| Compound | Symmetry | Case | Theory | Remark | Result |
|---|---|---|---|---|---|
| As$_{2}$O$_{2}$Se | No. 1 | gap: HSE06, wavelength: 193, period: 100, width: 30, height: 150 | an index that was given by hand | with an index that was given by hand | wire-grid polarizer extinction ratio at 193 nm 50.0 dB; optical transmission through the wire-grid polarizer (WGP) at 193 nm 27 %; n$_{film}$(193 nm) 2.24; extinction coefficient k of the film at 193 nm 1.19 |
| Y2CoIrH12 | R-3m | - | Meep, on r²SCAN with the gap of HSE06 | - | wire-grid polarizer extinction ratio at 193 nm 35.2 dB; optical transmission through the wire-grid polarizer (WGP) at 193 nm 24 % |
| Mg8TiSn7N16 | Pmc21 | - | Meep, on r²SCAN with the gap of HSE06 | - | wire-grid polarizer extinction ratio at 193 nm 39.9 dB; optical transmission through the wire-grid polarizer (WGP) at 193 nm 26 % |
| Sb$_{2}$O$_{2}$ClF | No. 7 | - | Meep, on r²SCAN+rVV10 with the gap of HSE06 | - | wire-grid polarizer extinction ratio at 193 nm 40.8 dB; optical transmission through the wire-grid polarizer (WGP) at 193 nm 26 % |
| La$_{4}$O$_{4}$Se$_{3}$ | No. 38 | - | Meep, on r²SCAN+rVV10 with the gap of HSE06 | - | wire-grid polarizer extinction ratio at 193 nm 38.1 dB; optical transmission through the wire-grid polarizer (WGP) at 193 nm 25 % |
| ordered KGa$_{0.5}$Al$_{0.5}$Se$_{2}$ | No. 15 | gap: HSE06, wavelength: 193, period: 100, width: 30, height: 150 | an index that was given by hand | with an index that was given by hand | wire-grid polarizer extinction ratio at 193 nm 59.5 dB; optical transmission through the wire-grid polarizer (WGP) at 193 nm 28 %; n$_{film}$(193 nm) 2.21; extinction coefficient k of the film at 193 nm 1.18 |
| iron germanium sulfide | No. 111 | - | Meep, on r²SCAN with the gap of HSE06 | - | wire-grid polarizer extinction ratio at 193 nm 34.3 dB; optical transmission through the wire-grid polarizer (WGP) at 193 nm 30 % |
| Zn3In8Sn3N14 | P21 | - | Meep, on r²SCAN+rVV10 with the gap of HSE06 | - | wire-grid polarizer extinction ratio at 193 nm 51.4 dB |
| WVAlO$_{6}$ | No. 102 | - | Meep, on r²SCAN+U with the gap of HSE06 | - | wire-grid polarizer extinction ratio at 193 nm 28.3 dB; optical transmission through the wire-grid polarizer (WGP) at 193 nm 28 % |
| MgHfS3 | R-3 | - | Meep, on r²SCAN with the gap of HSE06 | - | wire-grid polarizer extinction ratio at 193 nm 38.5 dB; optical transmission through the wire-grid polarizer (WGP) at 193 nm 20 % |
| ScGaTi2NbSbO12 | Cm | - | Meep, on r²SCAN with the gap of HSE06 | - | wire-grid polarizer extinction ratio at 193 nm 45.9 dB; optical transmission through the wire-grid polarizer (WGP) at 193 nm 27 % |